Calculated properties

| compound | system | theory | defect formation enthalpy ΔH_f [eV] |
|---|---|---|---|
| hexagonal CoO | V_O^{0} defect, μ_O at the O-rich limit | r2SCAN+U | 4.5 |